Calculated properties

Within DFT (PBEsol), an O vacancy in a stack of orthorhombic Hf0.5Zr0.5O2 between W(001) electrodes with 6.0 more O per nm² (interface 1, 2.1 Å from the electrode's outermost plane, site bonded to 1 W and 2 Zr, 7.5×10¹³ /cm²) (remark: one site in one model) is found to have a number of electrons transferred from the defect to the electrode (Bader) of 0.84.